[HSE06@PBE] NaNbS2 in P63/mmc: calculated E_g (direct) = 1.875 eV
[N12-SX] barium hexafluorostannate (BaSnF6) in Cmme: calculated E_g (direct) = 7.004 eV
[DFT-HSE06] Sr2MgSb2 in Cmc21, -1.6% uniaxial strain along [001]: calculated E_g (direct) = 1.586 eV, strain energy = 0.724 meV atom⁻¹, σ (uniaxial, tension positive) = -0.415 GPa
[DFT-HSE06] BeCdSe2 in Pmn21: calculated E_g (direct) = 2.418 eV